{"compound": "CH2C(O)CHC(CH)O adsorbed on N-precovered Rh(111) with 4.0 N atoms per nm²", "system": "A = 1.01 nm²", "method": "RPBE//rev-vdW-DF2", "remark": "the same calculation in rev-vdW-DF2 missed its lab check on clean surfaces", "reaction energy to form it from the gases CH4, H2O and H2 [eV]": 8.49, "change in E_ads with respect to the pristine surface (positive = less strongly bound) [eV]": 0.61}
{"compound": "amorphous Al2O3 with OH (rearranged, 0.9 HF adsorbed per nm²)", "system": "cell area 1.11 nm²", "method": "r²SCAN+rVV10", "remark": "a rebuilt layer, which a real surface needn't reach; from a provisional projection; one patch of a glass that a learned potential made", "initial-state average ICOHP of the back bonds to O left unbroken, for surface Al that gains 1 added F neighbours [eV]": -5.53, "mean ICOHP of the intact Al–O back bonds after modification, for surface Al bonded to 1 added F [eV]": -5.59}